In₃Sn₃Se₈ in #166, neutral He interstitial (Heᵢ), 28-atom host supercell, chemical potentials taken from the elemental phases | MACE-MPA-0 (machine-learned potential) | formation enthalpy 0.1 eV
CsMnVCl₆ in #149, neutral O interstitial (Oᵢ), supercell size: 27 atoms | HSE | average DOS within approximately ±0.4 eV of the Fermi level 0.304 states/eV per atom | spin polarisation in the vicinity of the Fermi level 100 % | total spin moment ms of the cell 19 μ_B | max. atomic spin moment ms 4.596 μ_B
K₃Cl₂I(112̄0) surface in #164, 9.2 Å slab | N12-SX | ionization potential (IP) 5.8 eV
WTi₇Si₅Ge₃ in #6, neutral vacancy on the Ge sublattice (V_Ge) (next to 2 Ge, 2 Si, 7 Ti and 1 W), 32-atom host supercell, chemical potentials taken from the elemental phases | PET-OMat-S (machine-learned potential) | formation enthalpy 1.7 eV
HfZrSe₂Te₂ in #6 | LDA (remark: doubtful: it includes the strain energy of another functional's geometry) | E_form -1.1 eV atom⁻¹
Li₂HgSiSe₄(100) surface in #121, 11.4 Å slab | HSE12 | theoretical electronic band gap 2.4 eV
MgZnGeSiAs₄ in #82 | WC | direction-averaged hole mass mh (harmonic mean) 0.143 m_0 | frequency of the highest optical mode at Γ in the computed cell 376.7 cm-1
BaSrPt₂Ga₂(112̄0) surface in #164, 4.4 Å slab | optB88-vdW | theoretical electronic band gap 0.0 eV
AgP₂BiSe₆ in #148 | r2SCAN+rVV10 | direction-averaged hole mass mh (harmonic mean) 1.490 m_0
PtGeSb(010) surface in #14, 12.9 Å slab | SG4 | WF 4.5 eV
copper divanadate (Cu₂V₂O₇) in #43, (010) facet, 15.2 Å slab | GGA-PBEsol (remark: not the ground state) | max. atomic spin moment ms 0.567 μ_B
calcium wolframate (CaWO₄) in #15, Ta-for-Ca substitution (Ta_Ca), on 1 of 4 sublattice sites | AM05 (remark: doubtful: the moment doesn't fit the electron count, so bands are partly filled on this k-mesh) | total spin moment ms of the cell 1.118 μ_B | max. atomic spin moment ms 0.879 μ_B
BaNi₄O₈ in #166, Bi-for-Ni substitution (Bi_Ni) (site 1 of 2), 6.25% Bi-doped | r²SCAN | a-axis length 5.731 Å | cell parameter along the c axis 18.99 Å | mean distance between the dopant and its 6 nearest neighbours 2.082 Å | ΔV_atom/V_atom 1.960 %
CrCoB(110) surface in #69, 5.3 Å slab | r²SCAN (remark: doubtful) | surface energy γ 2.8 J/m2
Ba2Zn2PBiO in P1 | r²SCAN | electron band mass 0.25 m_0
Rh₆B₂Sn₃Bi₂ in #189 | r²SCAN | a-axis length 6.696 Å | cell parameter along the c axis 5.639 Å
Ba₂Pt₆GeAs in #166 | GGA-PBEsol | single-crystal elastic constant C33 158.6 GPa | single-crystal elastic constant C44 20.85 GPa | Poisson's ratio (Voigt–Reuss–Hill average) 0.384 | isotropic aggregate VP 3.612 km s⁻¹ | transverse sound velocity vt of the polycrystalline aggregate 1.569 km s⁻¹ | θD^el 190.3 K
cadmium germanium nitride (CdGeN₂) in #122, (110) facet, 8.6 Å slab | PBEsol+D3(BJ) | electron affinity 4.7 eV
TiMo₂NbC₄ in #2, neutral vacancy on the C sublattice (V_C) (next to 3 Mo, 2 Nb and 1 Ti), supercell size: 32 atoms | r²SCAN | average DOS within approximately ±0.4 eV of the Fermi level 0.305 states/eV per atom
fergusonite yttrium orthoniobate, Mo-for-Y substitution (Mo_Y), on 1 of 4 sublattice sites | GW (G0W0 from r2SCAN) (remark: doubtful) | theoretical largest gap near EF 2.547 eV [expt.: undoped YNbO4 (C2/c): optical gap 4.1 eV (absorbance spectrum)]
Ni₂CuSb(110) surface in #225, 6.3 Å slab | PBEsol+DMFT | theoretical electronic band gap 0.0 eV
TaTiW₄Re₈ in #38 | GGA-PBEsol | average DOS within approximately ±0.4 eV of the Fermi level 0.776 states/eV per atom | alloy formation enthalpy from the I4mm parent compounds TiW₂Re₄ and TaW₂Re₄ -3.436 meV/atom
La₆Ag₂Zn(112̄0) surface in #164, 10.9 Å slab | GGA-PBEsol | average DOS within approximately ±0.2 eV of the Fermi level 1.235 states/eV per atom
Ti6AlSnC2 in Fm-3m | r2SCAN-L | average DOS within approximately ±0.4 eV of the Fermi level 0.923 states/eV per atom | alloy formation enthalpy from the Pm3̄m parent compounds Ti₃AlC and Ti₃SnC -3.853 meV/atom